First-principles data

At the r2SCAN+SOC level, the Hf₂Zr₇(10-10) surface (P-62m, #189) (22.4 Å slab) shows a work function Φ of 4.20 eV.